Computed values

Ir₂Si₂Sr (#69) by DFT (PBEsol) (remark: doubtful: it relaxed to a cell whose proportions differ from the given one's by over 8%) → D(E) averaged from about 0.4 eV below to about 0.4 eV above E_F 0.289 states/eV per atom
CuSb₂Ti₅ (#15) by DFT-LDA → D(E) averaged from about 0.4 eV below to about 0.4 eV above E_F 1.227 states/eV per atom
Co₄InO₈ (#216) by BEEF-vdW → D(E) averaged from about 0.4 eV below to about 0.4 eV above E_F 0.864 states/eV per atom, spin polarization P close to the Fermi level -31.41 %, largest single-site spin moment (m_max) 0.203 μ_B
Al₂Np (#227) by PBEsol+SOC → D(E) averaged from about 0.4 eV below to about 0.4 eV above E_F 1.790 states/eV per atom, largest single-site spin moment (m_max) 3.367 μ_B, largest orbital moment magnitude on any atom 2.692 μ_B [measured: ordered moment = 1.6 μB (MgCu2 type, for Np)]
Ag₉In₂Zn (#123), Cd substituting for In, 1 out of 4 by HSE06 hybrid DFT → D(E) averaged from about 0.4 eV below to about 0.4 eV above E_F 0.257 states/eV per atom
MnRu₂W (#225), Mo substituting for W, 1 out of 8 by r2SCAN meta-GGA → D(E) averaged from about 0.4 eV below to about 0.4 eV above E_F 0.369 states/eV per atom, spin polarization P close to the Fermi level 31.77 %, total spin moment m_s of the cell 37.75 μ_B, largest single-site spin moment (m_max) 3.840 μ_B
AsCrTi (#189), P substituting for As (next to 6 Cr and 3 Ti), 1 out of 9 by DFT (PBEsol) → D(E) averaged from about 0.4 eV below to about 0.4 eV above E_F 0.695 states/eV per atom
D022 niobium trialuminide, As substituting for Nb, As doping level: 20% by HSE06 hybrid DFT → D(E) averaged from about 0.4 eV below to about 0.4 eV above E_F 0.160 states/eV per atom
AgBi2F8 (C2/m) by r2SCAN meta-GGA → D(E) averaged from about 0.4 eV below to about 0.4 eV above E_F 0.309 states/eV per atom, modulus of rigidity (Hill average) 28.28 GPa, VRH Young's modulus 74.13 GPa, isotropic Poisson ratio (VRH) 0.310, longitudinal wave velocity of the polycrystalline aggregate 3.677 km s⁻¹, polycrystalline shear wave velocity 1.928 km s⁻¹
S₆Sn₃Te₂Ti (#156) by DFT-LDA (remark: doubtful) → D(E) averaged from about 0.4 eV below to about 0.4 eV above E_F 0.308 states/eV per atom
N₈Sc₃Ti₅ (#166), neutral Ti-on-Sc antisite, 32 atoms/cell by HISS → D(E) averaged from about 0.4 eV below to about 0.4 eV above E_F 0.290 states/eV per atom
Al₈CuPtRh₂ (#21), Pd substituting for Cu, 1 out of 4 by DFT (PBEsol) → D(E) averaged from about 0.4 eV below to about 0.4 eV above E_F 0.413 states/eV per atom
Cu₂Nb₃ (#139), Hf substituting for Nb (next to 2 Cu and 12 Nb), 1 out of 15 by AM05 → D(E) averaged from about 0.4 eV below to about 0.4 eV above E_F 0.656 states/eV per atom
AgMgPdZr (#216) by HSE06 hybrid DFT → D(E) averaged from about 0.4 eV below to about 0.4 eV above E_F 0.576 states/eV per atom
AlMgRh₂ (#225), neutral Mg vacancy, 32 atoms/cell by r2SCAN meta-GGA → D(E) averaged from about 0.4 eV below to about 0.4 eV above E_F 0.379 states/eV per atom
CuMn₂Ti₆V₆ (#69) by r2SCAN+rVV10 → D(E) averaged from about 0.4 eV below to about 0.4 eV above E_F 1.157 states/eV per atom
ordered ZrIn₀.₅Al₀.₅ (#123) by HSE06 hybrid DFT (remark: doubtful: the average over energy may be far from the value at the Fermi level itself, and can even change the other way) → D(E) averaged from about 0.4 eV below to about 0.4 eV above E_F 0.519 states/eV per atom
La2Pt5Zn5 (Pmmm), neutral Pt vacancy (next to 4 Pt and 4 Zn), 24-atom cell by DFT (PBEsol) → D(E) averaged from about 0.4 eV below to about 0.4 eV above E_F 0.457 states/eV per atom
Ag₃AlZn₃ (#176), neutral Zn-on-Al antisite, 28 atoms/cell by r2SCAN meta-GGA (remark: doubtful) → D(E) averaged from about 0.4 eV below to about 0.4 eV above E_F 0.224 states/eV per atom
Al₄Au₃CuLa₂ (#115) by r2SCAN+SOC → D(E) averaged from about 0.4 eV below to about 0.4 eV above E_F 0.499 states/eV per atom
Au₃Cu (#221) by mBEEF → D(E) averaged from about 0.4 eV below to about 0.4 eV above E_F 0.288 states/eV per atom
In₃Y₅ (#15), Zr substituting for Y (6-fold site), 1 out of 20 by r2SCAN meta-GGA (remark: doubtful: the average over energy may be far from the value at the Fermi level itself, and can even change the other way) → D(E) averaged from about 0.4 eV below to about 0.4 eV above E_F 0.808 states/eV per atom
palladium ditelluride (#164), Ge substituting for Pd, 1 out of 9 by HSE12s (remark: doubtful) → D(E) averaged from about 0.4 eV below to about 0.4 eV above E_F 0.357 states/eV per atom
CrMo3C2N2 (P3m1), neutral Mo vacancy (next to 6 C), 32-atom cell by HSE06 hybrid DFT → D(E) averaged from about 0.4 eV below to about 0.4 eV above E_F 0.202 states/eV per atom